DFT results

Q: What does r²SCAN+rVV10 give for K₂PbPaS₄ (P2/m)?
A: The average QTAIM atomic volume of K is 21.3 Å3, the average QTAIM atomic volume of Pb is 24.9 Å3, the average QTAIM atomic volume of Pa is 20.8 Å3 and the average QTAIM atomic volume of S is 33.2 Å3.